Computed values

compound & space group & system & measured & method & remark & result \\
\hline
Cd1 Ge1 In3 N5 & P2₁ & - & - & HSE & - & calculated minimum direct energy gap 1.19 eV; calculated SOC-corrected band gap 1.19 eV \\
Ba1 O3 Sc1 & Pm3̄m & - & - & r²SCAN & - & maximum local magnetic moment 0.34 μ_B; magnetic polarization J 0.16 T; absolute DOS spin polarization at EF 100 %; magnetic energy difference ΔE = E_other − EFM (lowest-energy other order) 24 meV per magnetic atom \\
Al2 Co1 O4 & P4₁22 & - & Al2 Co1 O4 (Fd-3m): density = 4.37 g/cm³ (293 K) & r2SCAN+U+rVV10 & - & volumetric mass density 4.48 g/cm3; E_hull (compound itself excluded from the hull) 50 meV per atom \\
Al1 Mn4 N8 Si3 & P1 & - & - & r²SCAN & - & magnetic moment per atom 0.0 Bohr magnetons per atom \\
Nb4 S4 Ti1 & C2/m & - & - & r²SCAN & - & B0 131 GPa \\
Bi4Rh6O19 & P1 & - & - & r²SCAN & - & maximum local magnetic moment 0.54 μ_B; magnetic polarization J 0.00 T; absolute DOS spin polarization at EF 0.00 % \\
I9 In4 Na5 & I4/mmm & - & - & r2SCAN+rVV10 & - & formation energy from the elements -1.0 eV/atom \\
N36 Pb1 Sb3 & P1 & - & - & r2SCAN+rVV10 & - & magnetic moment per atom 0.0 Bohr magnetons per atom \\
C1 Cu8 Ru32 & P3̄m1 & no spin & - & r²SCAN & - & formation energy from the elements 0.1 eV/atom \\
Al1 Pb1 S4 Sc1 & P2₁ & - & - & r²SCAN & - & shear modulus G 19 GPa; Young's modulus of elasticity 45 GPa \\
Hf7 O16 Te1 & C2 & - & - & HSE & - & calculated band gap 5.2 eV \\
Mo1 N4 Y2 & Pnma & (112) facet & - & r²SCAN & - & surface energy 1.5 J/m2 \\
C1 Si1 & P4₂/mnm & - & C1 Si1 (4H, P63mc): hole mass = 1 m_e (density-of-states) & r²SCAN & - & vertical energy gap from the conduction band edge to the next band up 3.18 eV; smallest separation ΔE_min to the next band for near-edge hole states 0.00 eV; lowest hole effective mass in any crystal direction 0.47 m0; mh* along the heaviest direction 1.75 m0; absolute VBM offset between spin channels 0.00 eV; energy separation between the highest and second-highest valence bands at the VBM k-point 0.35 eV \\
Bi1 O32 Sr12 V7 & P1 & - & - & r²SCAN & - & shear modulus G 36 GPa; Young's modulus of elasticity 95 GPa \\
CsLiO & P4/nmm & (001) surface & - & r2SCAN+rVV10 & - & E_vac − E_VBM (semilocal DFT) 1.44 eV; E_vac − E_CBM (semilocal DFT) -1.17 eV \\
NaLiO & Pnma & (101) surface & - & r²SCAN & - & surface energy 0.7 J/m2 \\
Al2 Li1 Na1 O4 & P2/m & neutral missing O atom (v_O) & - & r²SCAN & - & change in net spin moment caused by a single vacancy 0.00 μ_B \\
ScHfZrAl & Pmmm & - & - & r²SCAN & - & cell volume per atom 21 Å3/atom \\
Au2 C3 Zr4 & R3̄m & - & - & r²SCAN & - & B0 172 GPa \\
Y2O2Se & P-3m1 & - & - & r²SCAN & - & magnetic moment per atom 0.0 Bohr magnetons per atom \\
Be2 Si1 Ta3 & Fd3̄m & (111) facet & - & r²SCAN & - & surface energy 2.5 J/m2 \\
F2 Hg2 O4 S1 & C2/c & - & - & G₀W₀@r2SCAN & - & calculated QP gap at the G0W0 level 3.28 eV \\
LiTbSe2 & R-3m & - & - & DD-r2SCANH & 4f levels left out & excess of the smallest direct bandgap over the fundamental bandgap at the DD-r2SCANH level 1.20 eV \\
Ga1 Ir2 Sb1 Ta2 & I4̄2d & (110) facet & - & r2SCAN+rVV10 & - & work function φ 4.5 eV \\